Simulation summary

formula	space group	system	theory	result
AuPb4	Ccce	-	DFT-PBEsol	lattice constant a 6.902 Å; lattice constant b 12.07 Å; lattice constant c 6.775 Å; density 12.07 g/cm³; mean distance to the nearest neighbour 2.936 Å; shortest distance from Pb to its first shell of neighbours 2.936 Å
NbWO4	Pmn21	-	DFT-r2SCAN	lattice constant a 2.779 Å; lattice constant b 9.946 Å; lattice constant c 4.965 Å; density 8.246 g/cm³; mean distance to the nearest neighbour 1.985 Å; shortest distance from O to its first shell of neighbours 1.962 Å
CoPt3Si4	Pm	(001)-plane biaxial strain: +1.5%	DFT-r2SCAN	lattice constant a 5.484 Å; lattice constant b 3.583 Å; lattice constant c 5.850 Å; density 10.93 g/cm³; mean distance to the nearest neighbour 2.358 Å; shortest distance from Co to its first shell of neighbours 2.318 Å
AgInI2	-	sheet, +0.8% uniaxial strain along a shortest lattice vector	DFT-PBE	lattice constant a 4.630 Å; lattice constant b 9.309 Å; mean distance to the nearest neighbour 2.954 Å; height between the outermost atoms 5.391 Å; shortest distance from Ag to its first shell of neighbours 2.865 Å; longest distance from Ag to its first shell of neighbours 3.119 Å